Computed values

Q: What does HSE06 give for V_O near the interface of Al₂O₃ with cation-terminated In₀.₅Ga₀.₅As(001) (3.3 Å into the amorphous Al2O3 from interface 2, the lower cation-terminated (001) face of In0.5Ga0.5As against Al2O3, at a site bonded to 3 Al) (remark: one site in one model; a metastable level; this method missed its lab check)?
A: The energy of the +1/0 transition level relative to the valence-band edge of In₀.₅Ga₀.₅As is 0.37 eV, the trap level (+1/0) below E_C of In₀.₅Ga₀.₅As is 0.15 eV, the defect level (+1/0) above E_V of a-Al₂O₃ is 2.45 eV and the (+1/0) charge transition level below the CBM of amorphous Al₂O₃ is 2.99 eV.